Simulation summary

formula  symmetry  functional  result
AgIr₂In₃  P4/mmm, tetragonal  LAK  calculated band gap 0.0 eV
BiInCs₂I₆  R3̄, rhombohedral  PET-MAD-S 1.6+D3(BJ) (machine-learned potential)  volume 47 Å³ per atom
PdRb₂As₂  Cmcm, orthorhombic  r2SCAN  formation energy -0.6 eV per atom
CaTlO6Cl  P312  LDA  volume 12 Å³ per atom